DFT results

Nb4Cu3Rh [Pmmm] by r2SCAN+rVV10 → electronic density of states near the Fermi level (within about 0.2 eV) 0.742 states/eV per atom
Hg3WN4 [I-42m] by LDA → electronic density of states near the Fermi level (within about 0.2 eV) 0.099 states/eV per atom
TiMo2Mn [F-43m] by r²SCAN → electronic density of states near the Fermi level (within about 0.2 eV) 0.728 states/eV per atom, average band velocity magnitude at E_F 4.058 10⁵ m/s
NbGe2 [I4/mmm], +1.5% biaxial strain in the (001) plane by r2SCAN+D3(BJ)-ATM+SOC → electronic density of states near the Fermi level (within about 0.2 eV) 0.304 states/eV per atom, average band velocity magnitude at E_F 7.244 10⁵ m/s, energy difference ΔE with respect to the unstrained lattice 7.375 meV per atom, mean in-plane stress (negative in compression) 4.797 GPa
Y2HgAl [P4/mmm] by HSE → electronic density of states near the Fermi level (within about 0.2 eV) 0.331 states/eV per atom, average band velocity magnitude at E_F 6.141 10⁵ m/s
Ag2CuAl [P4/mmm] by LDA → electronic density of states near the Fermi level (within about 0.2 eV) 0.291 states/eV per atom, average band velocity magnitude at E_F 11.34 10⁵ m/s
FePd2Ni [P2/m] by r2SCAN+SOC → electronic density of states near the Fermi level (within about 0.2 eV) 0.735 states/eV per atom, highest spin moment of any atom 3.274 μB, highest atom-resolved orbital moment m_L in absolute value 0.053 μB
Ir5GaAl4 [P4/mmm] by LAK → electronic density of states near the Fermi level (within about 0.2 eV) 0.274 states/eV per atom
TiAu6In [C2/m] by optPBE-vdW → electronic density of states near the Fermi level (within about 0.2 eV) 0.409 states/eV per atom
CsDyO2 [R-3m], on the lattice of RbDyO2 by OFR2 (remark: doubtful: the average over energy may be far from the value at the Fermi level itself, and can even change the other way) → electronic density of states near the Fermi level (within about 0.2 eV) 1.069 states/eV per atom
Ba2Ag3Se2Te2 [I4/mmm] by r²SCAN → electronic density of states near the Fermi level (within about 0.2 eV) 0.126 states/eV per atom
rutile tungsten dioxide by optB88-vdW → electronic density of states near the Fermi level (within about 0.2 eV) 0.320 states/eV per atom
molybdenum trichloride [Pm-3m] by AM05 → electronic density of states near the Fermi level (within about 0.2 eV) 1.062 states/eV per atom, average band velocity magnitude at E_F 4.337 10⁵ m/s
CrFePt6 [P4/mmm], +1.6% (110) biaxial strain by LDA (VWN) → electronic density of states near the Fermi level (within about 0.2 eV) 1.361 states/eV per atom, degree of spin polarisation around E_F 26.71 %, highest spin moment of any atom 3.282 μB
MnCo5Sb [P4/mmm] by PBEsol+SOC → electronic density of states near the Fermi level (within about 0.2 eV) 1.236 states/eV per atom, highest spin moment of any atom 1.409 μB, highest atom-resolved orbital moment m_L in absolute value 0.020 μB
BaScAl2O6 [R-3] by OFR2 → electronic density of states near the Fermi level (within about 0.2 eV) 0.916 states/eV per atom